Computed values

Hf2TaMo3 (Cmm2) by DFT (PBEsol) -> formation energy from the elements 0.05 eV/atom